| Compound | Symmetry | System | Theory | Remark | Result |
|---|---|---|---|---|---|
| Ac<sub>2</sub>GaAlO<sub>6</sub> | No. 225 | - | DFT-r2SCAN | - | volume 11.9 Å³/atom |
| Li<sub>5</sub>NbO<sub>5</sub> | No. 12 | N substituting for O | the study of a defect (r²SCAN, along one configuration coordinate) | - | defect's Huang-Rhys factor 21.1; room-temperature width of the acceptor's emission band 0.78 eV |
| V<sub>5</sub>N<sub>6</sub> | No. 193 | - | DFT-r2SCAN | - | volume 8.9 Å³/atom |
| Ti2CoAl3 | Pmm2 | - | DFT-r2SCAN | the magnetic order is undecided | net magnetic moment 0.02 μB/atom |
| Zr<sub>8</sub>W<sub>16</sub>O<sub>63</sub>Te | No. 146 | - | DFT-r2SCAN | - | volume 17.8 Å³/atom |
| chalcopyrite CuAlTe<sub>2</sub> | - | - | r²SCAN+rVV10 | - | volume 27.1 Å³/atom |
| PdMo<sub>13</sub>S<sub>26</sub> | No. 2 | - | HSE06+D3 | - | formation energy -0.92 eV/atom |
| LaRu2Si | Cmcm | - | r²SCAN+rVV10 | - | formation energy -0.62 eV/atom |
| half-Heusler HfPtSn | - | - | r²SCAN+rVV10 | - | energy above competing phases -221 meV/atom |
| Ir<sub>2</sub>Nb<sub>4</sub>N<sub>3</sub> | No. 160 | - | DFT-r2SCAN | - | density 11.86 g/cm³; energy above competing phases 173 meV/atom; cohesive energy 6.96 eV/atom; states at Fermi level 0.43 per eV per atom |
| Ag<sub>6</sub>(TeO<sub>6</sub>)(O<sub>2</sub>) | No. 148 | (01-12) face | DFT-r2SCAN | - | surface energy 0.52 J/m2 |
| ZnHfO<sub>3</sub> | No. 148 | - | HSE06+D3 | - | calculated least direct gap 6.11 eV; density 8.54 g/cm³ |